DFT results

When In$_3$BAs$_4$ in Cm is calculated with GGA-PBEsol, the G$_H$ is 31.35 GPa, the VRH Young's modulus is 81.12 GPa, the Poisson's ratio (Voigt–Reuss–Hill average) is 0.294, the Vickers hardness (empirical model) is 4.734 GPa, the aggregate compressional wave velocity V$_P$ is 4.343 km/s and the v$_t$ (polycrystal) is 2.347 km/s.
We ran SevenNet-0+D3(BJ) (machine-learned potential) on CaS$_2$C$_2$O$_6$Br$_6$ in R-3 and found that its G$_H$ is 6.40 GPa, its VRH Young's modulus is 17.30 GPa, its second-order elastic constant C$_{11}$ is 41.82 GPa, its second-order elastic constant C$_{12}$ is 14.66 GPa, its second-order elastic constant C$_{13}$ is 9.23 GPa and its second-order elastic constant C$_{33}$ is 28.94 GPa.
When LaLi$_2$SbTe$_3$S in Pm is calculated with PET-OMat-S+D3(BJ) (machine-learned potential), the G$_H$ is 16.23 GPa, the VRH Young's modulus is 42.12 GPa, the Poisson's ratio (Voigt–Reuss–Hill average) is 0.297, the aggregate compressional wave velocity V$_P$ is 3.241 km/s, the v$_t$ (polycrystal) is 1.741 km/s and the Θ$_D$ (elastic) is 193.6 K.
When FePtNi3 in Imm2 is calculated with PET-OMat-S (machine-learned potential), the G$_H$ is 83.09 GPa, the VRH Young's modulus is 218.8 GPa, the Poisson's ratio (Voigt–Reuss–Hill average) is 0.317, the aggregate compressional wave velocity V$_P$ is 5.133 km/s, the v$_t$ (polycrystal) is 2.659 km/s and the Θ$_D$ (elastic) is 386.3 K.
We ran GGA-PBEsol on PtGe$_3$SSe$_3$ in Cm and found that its G$_H$ is 17.67 GPa, its VRH Young's modulus is 44.57 GPa, its Poisson's ratio (Voigt–Reuss–Hill average) is 0.261, its aggregate compressional wave velocity V$_P$ is 2.921 km/s, its v$_t$ (polycrystal) is 1.660 km/s and its Θ$_D$ (elastic) is 195.8 K.
When Rh$_3$YB$_2$ in P6/mmm is calculated with SevenNet-0 (machine-learned potential), the G$_H$ is 68.41 GPa, the VRH Young's modulus is 184.7 GPa, the second-order elastic constant C$_{11}$ is 299.7 GPa, the second-order elastic constant C$_{12}$ is 163.3 GPa, the second-order elastic constant C$_{13}$ is 166.2 GPa and the second-order elastic constant C$_{33}$ is 261.5 GPa.
When Cu$_3$SrSi$_4$O$_{12}$ in Im-3 is calculated with MACE-MPA-0 (machine-learned potential), the G$_H$ is 149.6 GPa, the VRH Young's modulus is 373.4 GPa, the second-order elastic constant C$_{11}$ is 412.8 GPa, the second-order elastic constant C$_{12}$ is 163.7 GPa, the second-order elastic constant C$_{44}$ is 169.1 GPa and the Poisson's ratio (Voigt–Reuss–Hill average) is 0.248.
We ran DFT-LDA on Ga$_2$Mg$_2$S$_2$Se$_3$ in P-3m1 and found that its G$_H$ is 24.39 GPa, its VRH Young's modulus is 62.29 GPa, its second-order elastic constant C$_{11}$ is 101.6 GPa, its second-order elastic constant C$_{12}$ is 39.01 GPa and its second-order elastic constant C$_{13}$ is 20.78 GPa.
We ran MACE-MPA-0 (machine-learned potential) on ZnMnSrAs in P4/nmm and found that its G$_H$ is 21.15 GPa, its VRH Young's modulus is 56.43 GPa, its second-order elastic constant C$_{11}$ is 96.99 GPa, its second-order elastic constant C$_{12}$ is 36.33 GPa, its second-order elastic constant C$_{13}$ is 36.69 GPa and its second-order elastic constant C$_{33}$ is 96.33 GPa.
We ran PET-OMat-S (machine-learned potential) on Hf$_5$S$_4$ in I4/m and found that its G$_H$ is 55.05 GPa, its VRH Young's modulus is 140.0 GPa, its second-order elastic constant C$_{11}$ is 153.3 GPa, its second-order elastic constant C$_{12}$ is 78.40 GPa, its second-order elastic constant C$_{13}$ is 66.63 GPa and its second-order elastic constant C$_{33}$ is 189.7 GPa.
When SnPb$_2$SeTe$_2$ in Immm is calculated with PET-OMat-S (machine-learned potential), the G$_H$ is 19.64 GPa, the VRH Young's modulus is 51.00 GPa, the Poisson's ratio (Voigt–Reuss–Hill average) is 0.298, the aggregate compressional wave velocity V$_P$ is 3.063 km/s, the v$_t$ (polycrystal) is 1.642 km/s and the Θ$_D$ (elastic) is 170.3 K.
When ScSeCl in Pmmn is calculated with rev-vdW-DF2, the G$_H$ is 17.76 GPa, the VRH Young's modulus is 44.74 GPa, the median photon energy of the optical transitions is 4.415 eV and the Poisson's ratio (Voigt–Reuss–Hill average) is 0.260.